Mg2CdZnSe4 [P3m1] was studied in PET-OMAD-S (machine-learned potential) (remark: without LO-TO splitting), where its highest optical phonon frequency at Γ equals 303 cm⁻¹.
AuCuNi3Sn2 [Cm] was studied in PET-OMat-S (machine-learned potential) (remark: without LO-TO splitting), where its highest optical phonon frequency at Γ equals 262 cm⁻¹.
IrNi3Se8 [P-3m1] was studied in rVV10 (remark: without LO-TO splitting), where its highest optical phonon frequency at Γ equals 251 cm⁻¹.
Within PBEsol, La4PdAg3 [P4/mmm] (remark: without LO-TO splitting) is found to have a highest optical phonon frequency at Γ of 106 cm⁻¹.
Within PBEsol, Mg2RhAl3 [P6_3/mmc] (remark: without LO-TO splitting) is found to have a highest optical phonon frequency at Γ of 478 cm⁻¹.
Within PET-OMAD-S (machine-learned potential), Ti2NbGe6 [C222] (remark: without LO-TO splitting) is found to have a highest optical phonon frequency at Γ of 281 cm⁻¹.
Within PBEsol, MnAuZn2 [I-4m2] (remark: without LO-TO splitting) is found to have a highest optical phonon frequency at Γ of 217 cm⁻¹.
MgHg2ZnS4 [R3m] was studied in SevenNet-l3i5 (machine-learned potential) (remark: without LO-TO splitting), where its highest optical phonon frequency at Γ equals 344 cm⁻¹.
Within PBEsol, CaLa2O2 [I4/mmm] (remark: without LO-TO splitting) is found to have a highest optical phonon frequency at Γ of 393 cm⁻¹.
Fe3Pt4Ni2 [C2/m] was studied in SevenNet-0 (machine-learned potential) (remark: without LO-TO splitting), where its highest optical phonon frequency at Γ equals 212 cm⁻¹.
CdHg2Zn2Te5 [I-4m2] was studied in PBEsol (remark: without LO-TO splitting), where its highest optical phonon frequency at Γ equals 181 cm⁻¹.
MnRu2As [Fm-3m] was studied in PET-OMat-S (machine-learned potential) (remark: without LO-TO splitting), where its highest optical phonon frequency at Γ equals 247 cm⁻¹.
Cr8Ru [I4/mmm] was studied in PBEsol (remark: without LO-TO splitting), where its highest optical phonon frequency at Γ equals 356 cm⁻¹.
Within PBEsol, Mg3Hf2 [R-3m] (remark: without LO-TO splitting) is found to have a highest optical phonon frequency at Γ of 250 cm⁻¹.
Within PBEsol, Ti5Ru6As [Immm] (remark: without LO-TO splitting) is found to have a highest optical phonon frequency at Γ of 340 cm⁻¹.
Within PET-OMAD-S (machine-learned potential), In4AlP2As3 [Cm] (remark: without LO-TO splitting) is found to have a highest optical phonon frequency at Γ of 401 cm⁻¹.
Within MACE-MPA-0 (machine-learned potential), Ni2AgCuIn8 [P422] (remark: without LO-TO splitting) is found to have a highest optical phonon frequency at Γ of 171 cm⁻¹.
TlCdAsBr6 [P312] was studied in PBEsol (remark: without LO-TO splitting), where its highest optical phonon frequency at Γ equals 191 cm⁻¹.
Within PBEsol, Sb4SeTe5 [Imm2] (remark: without LO-TO splitting) is found to have a highest optical phonon frequency at Γ of 141 cm⁻¹.
Within EAM (force field), CoPt4Pd [P4/mmm] (remark: without LO-TO splitting) is found to have a highest optical phonon frequency at Γ of 235 cm⁻¹.
Within PBEsol, Cs2PbCl2Br2 [I4/mmm] (remark: without LO-TO splitting) is found to have a highest optical phonon frequency at Γ of 155 cm⁻¹.
BaSrAgBi [F-43m] was studied in PBEsol (remark: without LO-TO splitting), where its highest optical phonon frequency at Γ equals 99 cm⁻¹.
Within MACE-MPA-0 (machine-learned potential), BaPdNiGa [R3m] (remark: without LO-TO splitting) is found to have a highest optical phonon frequency at Γ of 184 cm⁻¹.
Within r²SCAN, Cs3VO2S2 [Imm2] (remark: doubtful: it relaxed to a cell whose proportions differ from the given one's by over 8%; without LO-TO splitting) is found to have a highest optical phonon frequency at Γ of 883 cm⁻¹.